Task: estimate the r²SCAN+rVV10 result for AlN(10-10):NH<sub>2</sub>,H (one NH<sub>2</sub> per top Al, one H per top N) + 8.6 HCl nm⁻² (0.93 nm² cell) (remark: a rebuilt layer, which a real surface needn't reach; from a provisional projection).
Answer: initial-state average ICOHP of the back bonds to Al left unbroken, for surface N that gains 1 added H neighbors -5.67 eV and avg. ICOHP (N–Al back bonds, intact), after modification, surface N bound to 1 added H -5.53 eV

Task: estimate the r²SCAN+rVV10 result for initially bare amorphous Al2O3, after adsorbing 9.9 HBr per nm² (1.11 nm² cell) (remark: a rebuilt layer, which a real surface needn't reach; from a provisional projection; one patch of a glass that a learned potential made).
Answer: average ICOHP per intact O–Al backbond prior to modification, for raised surface O coordinated to 1 added H -7.73 eV and ⟨ICOHP⟩ of intact O–Al back bonds after modification (lifted surface O carrying 1 added H) -4.75 eV